Simulation summary

In2Cr3O12 (P21/c) by HSE06 hybrid DFT -> calculated least direct gap 3.97 eV
orthorhombic Ti$_3$WC$_4$ (No. 65), (021) surface by r2SCAN meta-GGA -> work function 3.80 eV
tetragonal Ta$_3$Nb$_2$C$_5$ (No. 139) by r2SCAN meta-GGA -> calculated band gap 0.00 eV
cubic RhInSb (No. 216) by r2SCAN meta-GGA -> magnetic moment 0.00 μB/atom
hexagonal Y$_3$Sc$_2$Sn$_3$ (No. 193) by r2SCAN meta-GGA -> shear modulus 52 GPa, Young's modulus 124 GPa
TlNbO4 (P2/c) by HSE06 hybrid DFT -> calculated least direct gap 3.78 eV, density 7.88 g/cm³, energy above competing phases -18 meV/atom
monoclinic PbHfO$_4$ (No. 13), element: O by r2SCAN meta-GGA -> energy of a vacancy of O in a face 0.41 eV
tetragonal NaGaGeSe$_4$ (No. 82) by r²SCAN+rVV10 -> magnetic moment 0.00 μB/atom